DFT results

According to r2SCAN molecular dynamics, the recoil ejection of SiF2(NH2)(NH3) from the surface of reconstructed a-Si3N4 surface with NH2 and NH groups, further modified with 6.9 HF per nm² (kick along the outward normal to the group fragment of 1 Si, 2 F, 2 N and 5 H as a whole, which has 1 Si-N bond to the surface and whose Si lies 1.24 Å below the highest atom, 1.16 nm² cell at 0 K, one trajectory after a recoil of 7.98 eV, the departing fragment being the kicked atoms with any ligands that hung on them, less any that have broken away) (remark: may be off, as the trajectory didn't conserve energy well; a learned potential made the glass) has a drag-back force on the escaping fragment at 13.3 fs of 4.19 eV/Å, a drag-back force on the escaping fragment at 29.8 fs of 4.17 eV/Å, a drag-back force on the escaping fragment at 49.3 fs of 3.83 eV/Å, a drag-back force on the escaping fragment at 79.3 fs of 2.43 eV/Å, a drag-back force on the escaping fragment at 147.06 fs of 0.18 eV/Å and a drag-back force on the escaping fragment at 243.02 fs of 0.14 eV/Å.